r2SCAN predicts that the N_O defect in amorphous InGaZnO4 with a low mass density of 4.75 g cm⁻³ (defect charge -1, nitride anion with one Ga–N bond of 1.85 Å and three In–N bonds of 2.08, 2.25 and 2.30 Å) (remark: a learned potential made the glass) has a highest harmonic wavenumber of the defect's atoms, with the host held of 794 cm-1 and a Bader charge of that N of -1.53 e.